First-principles data

[PBE] PtIrSi (F-43m): crystal density = 15.02 g/cc, mean nearest-neighbour distance = 2.461 angstrom, lattice parameter a = 5.684 angstrom, average distance from the Ir site to its 4 nearest neighbors = 2.461 angstrom
[MS2] cubic lutetium disilicate (Fd-3m, no. 227), +0.5% uniaxial deformation along [110] (remark: doubtful): electron effective mass m* = 1.18 mₑ
[PBE] rhombohedral V3Sb2 (R-3m, no. 166), (0001) plane strained biaxially by -1%: DOS near E_F (about ±0.2 eV) = 0.839 states/eV per atom, strain energy = 3.249 meV/atom, half-trace of the in-plane stress tensor (compression negative) = -2.903 GPa
[PBEsol] monoclinic ZrMoO5 (Pm, no. 6): average volume per atom = 13.5 A^3/atom
[PBE+D3(BJ)] Ta2NbMoSe8 (Imm2), +2.4% biaxial strain in the (010) plane: strain energy = 13.85 meV/atom, half-trace of the in-plane stress tensor (compression negative) = 4.416 GPa
[HSE06] rhombohedral ordered Ge0.1Si0.9 (R3m, no. 160): calculated lowest direct bandgap = 2.136 eV
[PBE] InSbSe3, two-dimensional (2D) nanosheet, same cell size and shape as BiSbSe3: calculated energy gap = 0.64 eV
[PBE] BaMgS2 (R-3m): formation enthalpy = -1.61 eV atom⁻¹